Calculated properties

Sr2HfZrO6 (R3m) by DFT (PBE) (remark: doubtful) => mean distance to the nearest neighbour 2.196 Å, mean distance from Sr to its 3 nearest neighbours 2.755 Å
BiSbSTe2 (R3m), 2D slab, 1 layer by PBE+D3(BJ) => mean distance to the nearest neighbour 2.925 Å, height between the outermost atoms 7.253 Å, lattice constant a 4.168 Å
ordered RuGe0.5Si0.5 (P2_1), (100) surface, 14.3 Å film by DFT (PBEsol) => mean distance to the nearest neighbour 2.425 Å, distance between the film's outermost nuclei 12.79 Å, shortest distance between two atoms 2.380 Å
PtCu2 (I4/mmm), (001) surface, 4.9 Å film by DFT (PBEsol) => mean distance to the nearest neighbour 2.568 Å, distance between the film's outermost nuclei 3.345 Å, shortest distance between two atoms 2.568 Å